RuCu [P4/mmm, #123] by r²SCAN -> density of electronic states g(E) within roughly 0.2 eV on either side of the Fermi level 1.295 states/eV per atom, mean Fermi velocity ⟨vF⟩ 3.890 10⁵ m/s